[LDA] AuAlZn (P4/mmm), 2 + 2 superlattice: near-Fermi-level density of states (DOS, window half-width ≈ 0.4 eV) = 0.332 states/eV per atom
[PBEsol] Nb5V5Pd2 (Pmmm), SL with (m, n) = (1, 1): near-Fermi-level density of states (DOS, window half-width ≈ 0.4 eV) = 1.169 states/eV per atom
[r²SCAN] YSi3 (Cmcm): near-Fermi-level density of states (DOS, window half-width ≈ 0.4 eV) = 0.321 states/eV per atom
[PBEsol] MgAu3 (Pmmn): near-Fermi-level density of states (DOS, window half-width ≈ 0.4 eV) = 0.291 states/eV per atom
[LAK] HfZrAl3 (C2), SL with (m, n) = (4, 4): near-Fermi-level density of states (DOS, window half-width ≈ 0.4 eV) = 0.466 states/eV per atom
[LDA] LaCoGa2Bi (P4/mmm): near-Fermi-level density of states (DOS, window half-width ≈ 0.4 eV) = 0.660 states/eV per atom
[r2SCAN+rVV10] InAlNSb (P-4m2): near-Fermi-level density of states (DOS, window half-width ≈ 0.4 eV) = 0.247 states/eV per atom
[HSE06] Ba2CuZn4Ge3 (P-4m2): near-Fermi-level density of states (DOS, window half-width ≈ 0.4 eV) = 0.287 states/eV per atom